Relaxed structures from a DFT study of CC(O)CC(CF3)O adsorbed on Al/Cu-terminated θ-CuAl2(101)

They can include metastable forms and reference structures, such as a clean host or a free molecule. Learned potentials proposed many of the starting structures, and made any amorphous part.

A slab (Al64C5Cu32F3O2), relaxed in rev-vdW-DF2 with the first 40 atoms held:
106
Lattice="14.366 0 0 -5.9777 13.0633 0 0 0 22.5" pbc="T T F"
Al 4.841 0.175 6
Al 9.481 1.808 6
Al -0.245 3.441 6
Al 4.395 5.074 6
Al 9.035 6.707 6
Al -0.691 8.339 6
Al 3.949 9.972 6
Al 8.589 11.605 6
Cu 0.677 1.055 6.348
Cu 5.317 2.688 6.348
Cu 9.958 4.321 6.348
Cu 0.232 5.954 6.348
Cu 4.872 7.587 6.348
Cu 9.512 9.22 6.348
Cu -0.214 10.852 6.348
Cu 4.426 12.485 6.348
Al 12.49 0.901 6.696
Al 2.764 2.534 6.696
Al 7.404 4.167 6.696
Al -2.322 5.8 6.696
Al 2.318 7.433 6.696
Al 6.958 9.066 6.696
Al -2.768 10.699 6.696
Al 1.872 12.332 6.696
Al 7.045 1.556 7.896
Al 11.685 3.189 7.896
Al 1.959 4.822 7.896
Al 6.599 6.455 7.896
Al -3.127 8.088 7.896
Al 1.513 9.721 7.896
Al 6.153 11.353 7.896
Al -3.573 12.986 7.896
Cu 4.492 1.402 8.244
Cu 9.132 3.035 8.244
Cu -0.594 4.668 8.244
Cu 4.046 6.301 8.244
Cu 8.686 7.934 8.244
Cu -1.04 9.567 8.244
Cu 3.6 11.2 8.244
Cu 8.24 12.833 8.244
Al 10.041 0.634 8.605
Al 0.305 2.267 8.582
Al 4.926 3.913 8.571
Al 9.561 5.548 8.575
Al -0.136 7.186 8.592
Al 4.51 8.796 8.628
Al 9.144 10.442 8.57
Al -0.573 12.079 8.584
Al 7.358 4.102 9.698
Al -2.361 5.738 9.723
Al -2.788 10.687 9.742
Al 12.495 0.805 9.757
Al 2.739 2.499 9.751
Al 2.302 7.394 9.76
Al 6.949 9.03 9.768
Al 1.855 12.281 9.768
Cu 3.641 0.116 10.135
Cu 8.27 1.725 10.143
Cu -1.447 3.335 10.147
Cu 3.177 5.002 10.142
Cu -1.916 8.283 10.15
Cu 2.73 9.894 10.146
Cu 7.417 11.489 10.146
Cu 7.826 6.659 10.198
Al 5.724 1.513 10.502
Al 10.359 3.137 10.541
Al 0.64 4.81 10.501
Al 5.242 6.439 10.508
Al 9.905 8.133 10.48
Al 0.183 9.712 10.504
Al 4.794 11.366 10.472
Al -4.888 12.954 10.519
Al 9.475 5.417 11.569
Al 9.94 0.589 11.687
Al 0.248 2.222 11.665
Al 4.832 3.808 11.653
Al -0.176 7.147 11.663
Al 4.375 8.747 11.711
Al -0.679 12.011 11.684
Cu 6.909 5.184 11.925
Cu -2.596 6.794 11.938
Cu 7.418 0.341 12.036
Cu 12.105 1.901 11.979
Cu 2.325 3.638 12.033
Cu 1.885 8.53 12.042
Cu 6.39 10.196 11.987
Cu -3.191 11.854 12.028
Al 8.911 10.648 12.079
Al 2.815 1.27 12.341
Al 7.388 2.838 12.342
Al 6.893 7.824 12.331
Al -2.743 9.463 12.265
Al 12.094 4.361 12.428
Al 2.353 6.143 12.354
C 9.674 8.848 12.43
Al 1.862 11.021 12.354
Al 6.504 12.619 12.374
C 10.204 6.568 13.235
C 9.304 7.728 13.214
O 8.072 7.566 13.691
O 11.312 4.645 14.076
C 10.562 5.71 14.259
C 10.12 5.899 15.713
F 8.997 5.175 15.952
F 9.847 7.192 15.988
F 11.07 5.485 16.574

A slab (Al64C5Cu32F3O2), relaxed in rev-vdW-DF2 with the first 40 atoms held:
106
Lattice="14.366 0 0 -5.9777 13.0633 0 0 0 22.5" pbc="T T F"
Al 4.841 0.175 6
Al 9.481 1.808 6
Al -0.245 3.441 6
Al 4.395 5.074 6
Al 9.035 6.707 6
Al -0.691 8.339 6
Al 3.949 9.972 6
Al 8.589 11.605 6
Cu 0.677 1.055 6.348
Cu 5.317 2.688 6.348
Cu 9.958 4.321 6.348
Cu 0.232 5.954 6.348
Cu 4.872 7.587 6.348
Cu 9.512 9.22 6.348
Cu -0.214 10.852 6.348
Cu 4.426 12.485 6.348
Al 12.49 0.901 6.696
Al 2.764 2.534 6.696
Al 7.404 4.167 6.696
Al -2.322 5.8 6.696
Al 2.318 7.433 6.696
Al 6.958 9.066 6.696
Al -2.768 10.699 6.696
Al 1.872 12.332 6.696
Al 7.045 1.556 7.896
Al 11.685 3.189 7.896
Al 1.959 4.822 7.896
Al 6.599 6.455 7.896
Al -3.127 8.088 7.896
Al 1.513 9.721 7.896
Al 6.153 11.353 7.896
Al -3.573 12.986 7.896
Cu 4.492 1.402 8.244
Cu 9.132 3.035 8.244
Cu -0.594 4.668 8.244
Cu 4.046 6.301 8.244
Cu 8.686 7.934 8.244
Cu -1.04 9.567 8.244
Cu 3.6 11.2 8.244
Cu 8.24 12.833 8.244
Al 9.999 0.649 8.569
Al 0.273 2.265 8.595
Al 4.935 3.922 8.597
Al 9.591 5.536 8.593
Al -0.13 7.18 8.607
Al 4.531 8.814 8.579
Al 9.15 10.429 8.605
Al -0.617 12.091 8.592
Al 12.442 0.795 9.717
Al -2.35 5.703 9.75
Al 2.325 7.428 9.718
Al -2.789 10.69 9.723
Al 1.826 12.3 9.746
Al 2.725 2.53 9.789
Al 7.381 4.124 9.762
Al 6.946 8.997 9.757
Cu 2.77 9.926 10.11
Cu 7.409 11.492 10.146
Cu 3.604 0.152 10.166
Cu 8.211 1.732 10.15
Cu -1.497 3.333 10.194
Cu 3.163 5.021 10.155
Cu 7.856 6.618 10.151
Cu -1.855 8.274 10.212
Al 0.617 4.692 10.439
Al 10.3 3.095 10.487
Al 5.294 6.432 10.488
Al 0.212 9.806 10.519
Al 4.861 11.288 10.491
Al -4.887 12.921 10.497
Al 5.641 1.604 10.555
Al 9.983 8.026 10.572
Al 0.031 7.282 11.586
Al 9.87 0.486 11.655
Al 0.096 2.092 11.697
Al 4.767 3.911 11.74
Al 9.507 5.427 11.662
Al 4.487 8.746 11.659
Al 9.16 10.343 11.669
Al -0.681 12.068 11.714
Cu 11.942 1.825 11.944
Cu 7.362 0.396 12.038
Cu 6.954 5.252 12.028
Cu -2.713 6.718 11.975
Cu 2.025 8.672 12.021
Cu 6.591 10.122 12.03
Cu -3.187 11.818 12.029
Cu 2.124 3.701 12.131
Al 2.674 1.284 12.345
Al 2.543 6.298 12.309
Al 7.015 7.744 12.34
Al 1.991 11.132 12.35
Al 7.332 2.877 12.38
C 0.735 5.371 12.388
Al -2.383 9.56 12.364
Al 6.514 12.588 12.356
Al 11.853 4.223 12.474
C -0.42 5.418 13.229
C -1.142 6.691 13.265
O -1.068 4.338 13.63
O -1.693 8.921 13.909
C -1.067 7.774 14.105
C -0.232 7.789 15.384
F 0.596 8.859 15.418
F 0.529 6.677 15.506
F -1.036 7.859 16.471

A slab (Al64C5Cu32F3O2), relaxed in rev-vdW-DF2 with the first 40 atoms held:
106
Lattice="14.366 0 0 -5.9777 13.0633 0 0 0 22.5" pbc="T T F"
Al 4.841 0.175 6
Al 9.481 1.808 6
Al -0.245 3.441 6
Al 4.395 5.074 6
Al 9.035 6.707 6
Al -0.691 8.339 6
Al 3.949 9.972 6
Al 8.589 11.605 6
Cu 0.677 1.055 6.348
Cu 5.317 2.688 6.348
Cu 9.958 4.321 6.348
Cu 0.232 5.954 6.348
Cu 4.872 7.587 6.348
Cu 9.512 9.22 6.348
Cu -0.214 10.852 6.348
Cu 4.426 12.485 6.348
Al 12.49 0.901 6.696
Al 2.764 2.534 6.696
Al 7.404 4.167 6.696
Al -2.322 5.8 6.696
Al 2.318 7.433 6.696
Al 6.958 9.066 6.696
Al -2.768 10.699 6.696
Al 1.872 12.332 6.696
Al 7.045 1.556 7.896
Al 11.685 3.189 7.896
Al 1.959 4.822 7.896
Al 6.599 6.455 7.896
Al -3.127 8.088 7.896
Al 1.513 9.721 7.896
Al 6.153 11.353 7.896
Al -3.573 12.986 7.896
Cu 4.492 1.402 8.244
Cu 9.132 3.035 8.244
Cu -0.594 4.668 8.244
Cu 4.046 6.301 8.244
Cu 8.686 7.934 8.244
Cu -1.04 9.567 8.244
Cu 3.6 11.2 8.244
Cu 8.24 12.833 8.244
Al 10.015 0.636 8.615
Al 0.308 2.276 8.572
Al 4.965 3.92 8.582
Al 9.596 5.539 8.604
Al -0.144 7.166 8.586
Al 4.498 8.813 8.573
Al 9.11 10.431 8.567
Al -0.592 12.109 8.593
Al -2.804 10.62 9.591
Al 2.715 2.543 9.749
Al 2.296 7.413 9.743
Al 6.902 9.008 9.741
Al 1.846 12.301 9.748
Al 12.438 0.826 9.75
Al 7.383 4.133 9.764
Al -2.324 5.681 9.756
Cu 3.215 5.034 10.127
Cu -1.908 8.23 10.145
Cu 2.739 9.908 10.122
Cu 7.402 11.474 10.119
Cu 3.585 0.186 10.232
Cu 8.247 1.738 10.151
Cu -1.383 3.297 10.173
Cu 7.833 6.641 10.158
Al 5.703 1.585 10.528
Al 10.343 3.151 10.493
Al 0.644 4.864 10.499
Al 5.277 6.461 10.518
Al 0.202 9.707 10.493
Al 4.833 11.36 10.512
Al -4.91 13.008 10.505
Al 9.882 8.108 10.587
Al -0.583 12.044 11.588
Al 9.977 0.54 11.705
Al 9.51 5.464 11.653
Al -0.196 7.169 11.7
Al 4.42 8.773 11.663
Al 4.859 3.914 11.759
Al 8.949 10.34 11.843
Cu -3.028 11.494 11.758
Cu 7.447 0.389 12.049
Cu 11.973 1.969 11.999
Al 0.246 2.467 12.016
Cu 2.329 3.799 12.024
Cu 6.977 5.281 12.043
Cu -2.705 6.768 11.969
Cu 1.899 8.577 12.025
Cu 6.474 10.212 12.042
Al 2.419 6.238 12.342
Al 6.985 7.819 12.345
Al 1.971 11.076 12.335
Al 7.012 12.757 12.275
C 0.473 0.525 12.413
Al 3.279 1.62 12.366
Al 7.463 2.901 12.356
Al 12.046 4.415 12.361
Al -2.696 9.175 12.48
C -4.49 12.987 13.216
C -4.363 11.534 13.308
O 2.524 0.64 13.685
O -3.338 9.57 14.171
C -3.893 10.747 14.346
C -4.034 11.133 15.818
F -4.793 12.237 15.98
F -2.816 11.378 16.358
F -4.606 10.131 16.523
